| Crystal | Space group | System | Theory | Remark | Formation energy [eV/atom] | experimental value |
|---|---|---|---|---|---|---|
| LaVOSe2 | C2/m | - | r2SCAN | - | -2.22 | - |
| CdSe1−xSx (x = 0.257) | F-43m, cubic | randomly substituted solid solution | r²SCAN+rVV10 | - | -0.74 | - |
| NixMg1−xMoO4 (x = 0.75) | P2/c, monoclinic | randomly substituted solid solution | r²SCAN+U | - | -1.91 | - |
| LaPt2B2C | I4/mmm, tetragonal | - | r2SCAN | - | -0.72 | - |
| ScCu5Zn2 | P4/mmm, tetragonal | - | r2SCAN | - | -0.10 | - |
| RuSi1−xAlx (x = 0.5) | Pm-3m, cubic | randomly substituted solid solution | r2SCAN | - | -0.76 | - |
| K4Er3ScO8 | R-3m, rhombohedral | - | r2SCAN | - | -3.05 | - |
| Ga0.244Al0.756Sb | F-43m | random alloy | r²SCAN+rVV10 | - | -0.23 | - |
| Cu2ZnSi0.333Ge0.667Te4 | I-42m | random alloy | r²SCAN+rVV10 | - | -0.20 | - |
| ScxMg1−xS (x = 0.233) | Fm-3m, cubic | randomly substituted solid solution | r2SCAN | - | -1.72 | - |
| La6Pd6P17 | I-43m, cubic | - | r2SCAN | - | -1.05 | - |
| ordered Mg0.2Hg0.4Cd0.4Se | I-4m2, tetragonal | - | r²SCAN+rVV10 | - | -0.67 | - |
| CuIn0.125B0.875S2 | I-42d | random alloy | r2SCAN | - | -0.43 | - |
| Y2.25La0.75Ru | Pnma, orthorhombic | randomly substituted solid solution | r2SCAN | The cell didn't keep the structure that is given, since the atoms of one kind of site moved 0.22 Å together, so its values are those of a distorted form | -0.27 | - |
| In4Sn3O12 | P1, triclinic | - | r2SCAN | - | -1.82 | - |
| IrPSeS3 | C2/m, monoclinic | - | r²SCAN+rVV10 | - | -0.35 | - |
| TaNbC | P3m1, trigonal | - | r2SCAN | - | -0.64 | - |
| Hf2Ge0.5Ni0.5 | I4/mcm | random alloy | r2SCAN | - | -0.48 | - |
| Bi2FeO6 | P42/mnm | - | r2SCAN | - | -1.13 | - |
| Mo2GaC MAX phase | - | - | r2SCAN | - | -0.13 | - |
| MgMoO4 | C2/c, monoclinic | - | r²SCAN+rVV10 | - | -2.48 | MgMoO4 (C2/m): formation enthalpy -329.9 kcal/mol (298 K) |
| GexCu1−xSe (x = 0.938) | Pnma, orthorhombic | randomly substituted solid solution | r²SCAN+rVV10 | - | -0.19 | - |
| LaPt2ZnSi | P4/nmm, tetragonal | - | r2SCAN | - | -1.05 | - |
| Cu1.083Ag1.917PSe4 | Pmn21 | random alloy | r2SCAN | - | -0.17 | - |